According to MACE-MPA-0 (machine-learned potential), TaNb3N4 (space group C2) has a volume of 11.0 Å³ per atom.

According to PBEsol, Hg2Mg3S4Se (space group R3m) (+2% biaxial strain in the (0001) plane, other dimensions held) (remark: doubtful: the gap is so narrow that the bands may be inverted) has a mean electron effective mass of 0.07 electron masses.

At the PBE level, InGaP2 (space group P3m1) shows a bulk modulus of 65 GPa.

According to HSE06@PBE, a freestanding sheet of Tl4O3 (biaxially strained in plane by +1%) has a calculated smallest direct gap of 2.095 eV.

According to r²SCAN, TiTa4Ru5 (space group P4/mmm) has a formation energy of -0.45 eV per atom.

According to PBE+D3(BJ), MgCdCl2Br2 (space group Cm) has a lattice constant a of 12.48 Å, a lattice constant b of 3.820 Å, a lattice constant c of 6.632 Å, a density of 3.943 g/cm³, a mean distance to the nearest neighbour of 2.596 Å and a β of the conventional cell of 101.9 °.

At the LDA level, Na2GeO3 (sodium metagermanate) (space group Cmc2_1) shows a mean electron effective mass of 0.41 electron masses.

According to PET-OMAD-S (machine-learned potential), Nb6InPb (space group Pm-3) ((001) biaxial strain, ε = -3%) has a volume of 18.0 Å³ per atom.

At the LDA level, K2Na2H4SeS3 (space group Cm) (+4.5% shear strain between [100] and [010]) shows a hole mass (harmonic mean over directions) of 0.867 m_e.

At the MACE-MPA-0 (machine-learned potential) level, Mg2SnGeO6 (space group R3) shows a shear modulus (Hill average) of 80.58 GPa, a Young's modulus (Hill average) of 205.0 GPa, an elastic constant C11 of 297.1 GPa, an elastic constant C12 of 119.9 GPa, an elastic constant C13 of 75.07 GPa and an elastic constant C33 of 235.2 GPa.

According to MACE-MPA-0 (machine-learned potential), GeSiO4 (space group C2) (at a pressure of 3 GPa) has a volume of 14.7 Å³ per atom.

At the LDA level, Na2Mg3Te4 (space group P-43m) (remark: without LO-TO splitting) shows a highest zone-center phonon frequency of 282 cm⁻¹.